At the PBEsol on r2SCAN+rVV10 geometries level, rock-salt MgO with 4 B for Mg and 2 Mg vacancies per 16 formula units (lowest-energy configuration found, zero stress, space group Cm, pseudocubic axes with a ≤ b ≤ c) (remark: not checked against measurements; the rock-salt cell is partly reconstructed) shows a mean Born effective charge of O along a of -1.70 e, a mean Born effective charge of O along b of -1.70 e and a mean Born effective charge of O along c of -1.76 e. At the r2SCAN level, an In atom (bonded to 5 O; 2.53 Å from the defect) at an O vacancy with one H 3.9 Å away (charge -1; as H on metal; the missing O was bonded to 2 In and 1 Ga; the metals nearest to the vacant site are In at 1.6 Å, In at 2.0 Å, In at 2.9 Å, In at 3.5 Å and Ga at 3.5 Å) in low-density amorphous structure of InGaZnO4 at 5.24 grams per cubic centimetre (remark: not checked against measurements; a learned potential made the glass; metals trap two of the electrons, and in HSE06 such forms are almost never as stable as charge +1; without the cell's charged background, about 0.2 eV higher per unit of positive charge; with the core hole its sign may differ) shows an initial-state In 1s binding-energy shift (relative to its element's mean in the defect-free film) of -0.08 eV and an initial-state In 1s binding-energy shift (relative to the same atom without the defect) of -0.01 eV. According to RPBE at r2SCAN's lattice, the N_P-P_In associate in ZB InP (charge state 0, C_3v symmetry) (remark: further local modes may be missing) has a mean distance from N to 3 In neighbours (for the defect's N, 64-site cell, one k-point) of 2.139 Å and a mean distance from P to 3 P neighbours (for the defect's P, 64-site cell, one k-point) of 2.286 Å. At the r2SCAN+rVV10//rev-vdW-DF2 level, the reaction RuO(cymene)* → Ru(cymene)* + O* on Ru(10-15) precovered with 8.9 O per nm² (1.69 nm² cell, cymene: p-cymene) (remark: the same calculation in rev-vdW-DF2 missed its lab check on clean surfaces' barriers; the layer has a lower arrangement that the search missed; the search may have missed a lower arrangement of the layer; the clean surface was searched harder than the layer; it binds differently on the clean surface; the clean surface's cell may differ in width) shows an energy of the transition state less that on the clean surface, both relative to the gas of 1.37 eV. At the HISS level, a Si dangling bond (backed by two Si and one Ge, a centre of the Pb family) near the interface of SiO2 on Si0.5Ge0.5(001) with the in-plane lattice parameter of the Si0.5Ge0.5 fixed to that of Si (0.9 Å into the Si0.5Ge0.5 from interface 1, total charge 0, reaction: Si-H + HF → Si-F + H2) (remark: one path at one site in one model; not checked against measurements) shows an energy of the initial state relative to the neutral passivated site alone and HF in the gas of -0.21 eV, an energy of the transition state relative to the neutral passivated site alone and HF in the gas of 1.54 eV and a reaction energy from separated reactants to separated products of -0.81 eV. According to r2SCAN, YMg2Cu9 (P6_3/mmc, no. 194) (after r2SCAN structural relaxation) has a product ρλ of resistivity and mean free path (constant mean free path, along a) of 19.9 ×10⁻¹⁶ Ω m², a product ρλ of resistivity and mean free path (constant mean free path, along c) of 7.81 ×10⁻¹⁶ Ω m² and a product ρλ of resistivity and mean free path (constant mean free path, from the conductivity's mean over directions) of 13.1 ×10⁻¹⁶ Ω m². According to rev-vdW-DF2, the reaction MoH2Cp2(g) + 5 O2(g) → Mo(s) + 10 CO(g) + 6 H2(g) (remark: this method missed its lab check, putting depositions too far uphill) has an electronic reaction energy of -8.53 eV, a reaction free energy with each gas at 1 bar (200 °C) of -16.91 eV, a reaction free energy with each gas at 1 bar (300 °C) of -18.38 eV and a reaction free energy with each gas at 1 bar (400 °C) of -19.85 eV. According to r2SCAN on r2SCAN+rVV10 geometries, reacted hexafluoroacetylacetone (enol) (split into C5HF6O2 (on Cu) and H (on O)) on clean Cu2O(111) (surface coverage 0.81 nm⁻²) (remark: another termination may be more stable; the surface is metastable, as it has a lower form; includes a rearrangement of the slab; other products may be lower) has a shift of the vacuum level by the adsorbate (relative to the adsorbate-free surface) of -0.12 eV. According to r2SCAN molecular dynamics, the recoil ejection of CuO from the surface of initially clean Cu(111) surface with O at a coverage of 4.6 × 10¹⁴ cm⁻² (collective kick of the CuO unit (shared ligands in) along the surface normal, outward, 9 Cu–Cu and 2 O–Cu bonds to the surface, Cu at −1.10 Å relative to the highest atom, 0.66 nm² cell, 0 K, one 7.869 eV trajectory) has a gain in potential energy (at 13.34 fs) of 0.97 eV, a gain in potential energy (at 26.01 fs) of 1.87 eV, a gain in potential energy (at 41.71 fs) of 2.39 eV, a gain in potential energy (at 61.47 fs) of 3.49 eV, a gain in potential energy (at 81.3 fs) of 3.84 eV and a gain in potential energy (at 99.22 fs) of 4.63 eV. According to r2SCAN+rVV10, a surface Zr atom (bonded to 6 O, and to O of the adsorbate; 1.3 Å below the adsorbate-free surface's top heavy atom) beside intact adsorbed SiMe3(OEt) on hydroxylated (-111) surface of monoclinic ZrO2 with 4.5 bridging OH groups per nm² (surface coverage 0.75 nm⁻²) (remark: a bond of the surface opens) has a shortest bond length Zr-O of 2.02 Å, a longest bond length Zr-O of 2.25 Å and a bond length Zr-O (to the adsorbate) of 2.50 Å. At the harmonic transition-state theory on r2SCAN+rVV10//rev-vdW-DF2 level, the reaction SiH2I2* → SiHI2* + H* on Si-terminated TaSi2(10-12) precovered with 6.5 I per nm² (1.53 nm² cell) (remark: the same calculation in rev-vdW-DF2 missed its lab check on clean surfaces' barriers; the surface itself rearranges; the layer rearranges into a higher form than its reference, and a lower one may exist; the barrier may be far too high, as the path may not begin at the reactant's lowest pose; the search may have missed a lower arrangement of the layer; a lower path, on which other bonds change too, may exist) shows a log10 of the backward rate constant in s⁻¹ (300 °C, per site at unit coverages) of -1.4. According to BEEF-vdW on rev-vdW-DF2 geometries, an ordered monolayer of the thiol C12H23F3S (R-SH → RS* + ½ H2, R = 12,12,12-trifluorododecyl) on bare Rh(111) (3.22 molecules per nm², 1 per cell) (remark: not checked against measurements) has a reaction energy per molecule (from the uncoated surface and the gas, negative if favourable) of -2.33 eV and a work function of the uncoated surface of 5.37 eV. According to RPBE-D3(0) on r2SCAN+rVV10 geometries, one C atom on free-standing monolayer h-BN with a four-atom hole (one N and its three neighbours) whose 6 rim atoms are replaced by O (remark: barely checked against measurements; the atom pulls one of the sheet's from its place) has a binding energy (at its deepest site, against the free atom, positive if bound) of 3.86 eV and an energy relative to an adatom on the pristine sheet (at its deepest site) of -2.83 eV. At the r2SCAN level, B on Si's site with added H near the interface of SiO2 on Si0.75Ge0.25(001) strained to Si (3.5 Å into the Si0.75Ge0.25 from interface 1) (remark: one site in one model; one charge is only metastable; the same calculation in HSE06 missed its lab check) shows a transition level above valence band of Si0.75Ge0.25 (0/-1) of 0.76 eV. At the HSE06 on r2SCAN geometries level, an O atom (bonded to 4 In at 2.11 to 2.53 Å) in amorphous 4:1:1 indium-gallium-zinc oxide (defect-free quenched configuration #7) (remark: such values missed their lab check; a learned potential made the glass) shows a quadrupole coupling C_Q of ¹⁷O of 2.82 MHz. According to r2SCAN, a Zn atom (with a share of the trapped electrons; neighbours O at 1.93, 2.00 and 2.08 Å; nearest metal In at 2.52 Å; 1.8 Å from the defect) at an O vacancy with one H 2.7 Å away (charge -1; as H on metal; the missing O was bonded to 1 In, 1 Ga and 1 Zn; the metals nearest to the vacant site are Zn at 1.8 Å, In at 1.8 Å, In at 2.8 Å, In at 2.9 Å and Ga at 3.1 Å) in amorphous 4:2:3 indium-gallium-zinc oxide (remark: a learned potential made the glass; metals trap two of the electrons, and in HSE06 such forms are almost never as stable as charge +1) has a gain of s electrons in the atom's sphere (relative to the same atom without the defect) of 0.05. According to BEEF-vdW + harmonic transition-state theory on rescaled rev-vdW-DF2 geometries and vibrations, outward O diffusion at IrAl(110) (Al/Ir termination) (3 O adatoms per cell (5.9 per nm²), the least tightly bound one going from its lowest-energy absorbed state 2.15–4.3 Å deep to the lowest-energy one up to 2.15 Å deep, the rest staying on the surface) (remark: not checked against measurements; a whole plane shifted sideways, so it may depend on the slab's size; the saddle leads to a state with another adatom moved) has a log10 of the rate constant in s⁻¹ (200 °C) of 6.6, a log10 of the rate constant in s⁻¹ (300 °C) of 7.7 and a log10 of the rate constant in s⁻¹ (400 °C) of 8.5. At the r2SCAN+rVV10 on rescaled r2SCAN geometries level, the bound F–vacancy pair, with the vacancy on the Mo site, in MoC (P-6m2, no. 187) (F at Mo vacancy, 5 Mo and 4 C neighbours, host C displaced off lattice sites, vacancy formation included, F2 gas and elemental Mo references) (remark: not checked against measurements) shows a solution energy (without zero-point energy) of 4.12 eV and a solution energy (with zero-point energy from r2SCAN) of 4.15 eV. At the r2SCAN level, cleavage along a (111) plane doped with Si at Al sites in Al (Fm-3m, no. 225) (1 Si per 4 primitive in-plane unit cells (planar density 3.63 × 10¹⁴ cm⁻²), electrically neutral cell, fracture plane between layers 2.30 Å apart, Si inside the crystal before fracture) (remark: estimated from the stress that remains) shows an expansion normal to the sheet of -0.04 Å. According to HSE06-D3(BJ)//r2SCAN+rVV10, the reaction Al(NH2)2* + F* + NH3(g) → Al(NH2)3* + HF(g) at a top Al atom (originally bonded to 3 F and 3 O) on fluorinated (0001)-oriented alpha-phase Al2O3, fluorine areal density 10.2×10¹⁴ cm⁻² (rebuilt surface structure, A_cell = 1.37 nm²) (remark: not checked against measurements; the surface has many rebuilt forms, and lower ones may exist) has a reaction energy of the ligand's uptake of 0.77 eV. According to HSE06 ΔSCF on r2SCAN+rVV10 geometries, a surface N atom (bonded to 2 H and Ga, and to Hf of the adsorbate; 0.1 Å above the adsorbate-free surface's top heavy atom; one of 2 alike) beside intact adsorbed HfCl4 on GaN(10-10), with one NH2 on each top Ga and one H on each top N (coverage 1.01 per nm²) (remark: its lab check passed, but had no case like this) has a core-level N 1s binding energy (from the vacuum level of the adsorbate-free surface, calibrated to one measured line) of 402.77 eV and a core-level N 1s binding-energy shift (relative to the substrate's own line) of 1.59 eV. According to PBEsol on r2SCAN geometries, one impact of a neutral 25 eV Ar atom on α-SiO2(0001) (quartz) with 9.7 geminal Si–OH per nm² (incidence along the surface normal, lateral distance 1.53 Å to an O at the top and 1.77 Å to a H 0.1 Å below the top, slab temperature 0 K, at peak projectile force) (remark: not checked against measurements; one trajectory, not a mean) has a potential energy (relative to the slab at rest and the projectile far away) of 9.62 eV. According to PBE0-D3(BJ)//ωB97X-D3(BJ), the gas-phase dissociative ionization e⁻ + YCp2(SH) → YCp2⁺ + SH + 2 e⁻ (remark: not checked against measurements) has a thermochemical threshold energy at 0 K of 8.94 eV. At the rev-vdW-DF2 level, the reaction Ru(Me-amd)2(CO)2* → Ru(Me-amd)(CO)2* + Me-amd* on Ru/Si-terminated CsCl-type RuSi(110) (Me-amd: N,N'-dimethylacetamidinate) (remark: this method missed its lab check; the path may rise further; only an estimate, as no saddle converged) shows an activation barrier from the adsorbed reactant of 0.37 eV and an energy of the transition state relative to the gas-phase reactant of -0.92 eV. At the LDA level, Sr5Sn4O13 (Cmc2_1, no. 36) (remark: not checked against measurements) shows a static dielectric constant (at 0 K) of 16. At the HSE06 level, Ga replacing Hf near the interface of an amorphous HfO2 layer on amorphous InGa3Zn2O8 (5.8 Å from interface 2 in a-HfO2, coordinated by 7 O) (remark: one site in one model; includes a wider rearrangement of the stack; involves a charge at which the stack's own anions bond to each other; this method missed its lab check; includes rebonding) shows a mass-weighted displacement ΔQ between the charge states (+1/-1) of 16.9 amu^½ Å. According to HSE06, Ta_Ga in zincblende GaP (global-minimum configuration found for each charge state) (remark: not checked against measurements) has a relaxation volume (charge +1, Fermi level at the valence band top) of 8.4 Å³, a relaxation volume (charge +1, Fermi level at the conduction band bottom) of 5.1 Å³, a slope of the formation energy with tensile biaxial strain in the (001) plane (charge +1, Fermi level at the valence band top, minimum over orientations) of -65 meV/%, a slope of the formation energy with tensile biaxial strain in the (001) plane (charge +1, Fermi level at the valence band top, maximum over orientations) of -27 meV/%, a slope of the formation energy with tensile strain under uniaxial stress along [110] (charge +1, Fermi level at the valence band top, minimum over orientations) of -32 meV/% and a slope of the formation energy with tensile strain under uniaxial stress along [110] (charge +1, Fermi level at the valence band top, maximum over orientations) of -13 meV/%. At the ωB97M-V/SMD//B3LYP-D4 with no outer waters level, the aqueous conversion of [Hf(HPO4)2(OH)(H2O)2]⁻ (pentagonal bipyramidal, singlet, ligand bound by 4 phosphoryl O, protonated at phosphoryl O ×2) to [Hf(HPO4)(H2PO4)(OH)2(H2O)3]⁻ (pentagonal bipyramidal, singlet, ligand bound by 2 phosphoryl O, protonated at phosphoryl O ×3) (balanced by liquid water; ligand, in any protonation state: phosphate) (remark: not checked against measurements) shows a standard Gibbs energy change at 25 °C of 18.4 kJ/mol. According to r2SCAN-D4//ωB97X-D3(BJ), the formation of IrH(CH2CHCH2)(SiH3)(CO)2 from Ir(CH2CHCH2)(CO)2 and SiH4 by gas-phase oxidative addition (remark: the same calculation in ωB97M-V missed its lab check on activation energies) has an activation enthalpy at 298 K (from separated reactants, singlet path) of -2.4 kJ/mol. According to r2SCAN, substitutional sodium on an tantalum site in a-Ta39Al14N47 (arithmetic mean over sites) (remark: not checked against measurements; a learned potential made the glass) has a substitution energy (against bulk Na and bulk Ta) of 1.29 eV. At the harmonic transition-state theory on RPBE//rev-vdW-DF2 level, dissociation of adsorbed Al(CH3)F into Al(CH3)* and F* on the Al/Rh-terminated (110) surface of RhAl at an Al(CH3) precoverage of 6.9 nm⁻² (periodic surface cell of 1.01 square nanometres) (remark: the surface itself rearranges; the layer rearranges into a higher form than its reference, and a lower one may exist; the saddle has no imaginary mode on a rigid slab) shows a log10 of the backward rate constant in s⁻¹ (300 °C, per site at unit coverages) of 1.9. According to r2SCAN, oxygen vacancy (V_O) close to the interface between amorphous SiO2 and amorphous InGaZnO4 (model 2) (1.8 Å into the amorphous SiO2 from interface 1, total charge 0, reaction: among the atoms of Si-Si + H2S, a step that breaks In-O, In-O, In-O, Zn-O, O-H and Si-S and forms In-O, In-O, In-O, In-S, Zn-S, Zn-O and Si-H) (remark: one path at one site in one model; may include a change elsewhere in the stack; only one step of a longer route, starting from an intermediate; not checked against measurements) has an energy of the final state relative to the neutral site alone and H2S in the gas of -3.32 eV.